{"formula": "LaPdSb", "sg": "#194", "xc": "r2SCAN+rVV10", "5d orbital population per La atom (occupied states)": 2.0, "centre of gravity of the occupied La 5d states with respect to the Fermi energy [eV]": -2.86, "4f orbital population per La atom (occupied states)": 0.2, "centre of gravity of the occupied La 4f states with respect to the Fermi energy [eV]": -2.05, "4d orbital population per Pd atom (occupied states)": 9.3, "centre of gravity of the occupied Pd 4d states with respect to the Fermi energy [eV]": -3.43}